Computed values

Calculations on tetragonal PtNb3Ta4 [P4/mmm] with r2SCAN yield a reflectance (λ = 450 nm) of 56 %, a reflectance (λ = 550 nm) of 61 %, a reflectance (λ = 633 nm) of 62 % and a reflectance (λ = 650 nm) of 62 %.